Simulation summary

freestanding (101)-oriented HfO₂ thin film 8 cation layers thick, cut from the ferroelectric orthorhombic Pca2_1 phase, polar axis [001], HF-covered surfaces (3 HF/36 Å² each) | r²SCAN+rVV10 (remark: not checked against measurements; it may have no barrier to the lower form; only metastable) | ⟨q_Bader⟩ of cations in cation layer 1 (numbered from the surface that P points to): 2.68 e | ⟨q_Bader⟩ of cations in cation layer 2 (numbered from the surface that P points to): 2.67 e | ⟨q_Bader⟩ of cations in cation layer 3 (numbered from the surface that P points to): 2.66 e | ⟨q_Bader⟩ of cations in cation layer 4 (numbered from the surface that P points to): 2.66 e | ⟨q_Bader⟩ of cations in cation layer 5 (numbered from the surface that P points to): 2.67 e | ⟨q_Bader⟩ of cations in cation layer 6 (numbered from the surface that P points to): 2.66 e
a free-standing (010) film of 6 cation layers cut from polar orthorhombic (Pca21) Hf0.5Zr0.5O2, polar axis c, Hf and Zr in alternate planes, 2×1 cell, bare | r²SCAN+rVV10 (remark: not checked against measurements) | layer-averaged cation Bader charge (cation layer 1 from the surface, mean of top and bottom): 2.58 e | layer-averaged cation Bader charge (cation layer 2 from the surface, mean of top and bottom): 2.66 e | layer-averaged cation Bader charge (cation layer 3 from the surface, mean of top and bottom): 2.66 e
isolated slab with 7 metal-atom layers built from bulk P21/c ZrO₂ in the (011) orientation, no adsorbates | r²SCAN+rVV10 (remark: not checked against measurements) | average cation Bader charge in cation layer 1 (counted from the surface with the higher vacuum level): 2.58 e | average cation Bader charge in cation layer 2 (counted from the surface with the higher vacuum level): 2.66 e | average cation Bader charge in cation layer 3 (counted from the surface with the higher vacuum level): 2.68 e | average cation Bader charge in cation layer 4 (counted from the surface with the higher vacuum level): 2.67 e | average cation Bader charge in cation layer 5 (counted from the surface with the higher vacuum level): 2.67 e | average cation Bader charge in cation layer 6 (counted from the surface with the higher vacuum level): 2.66 e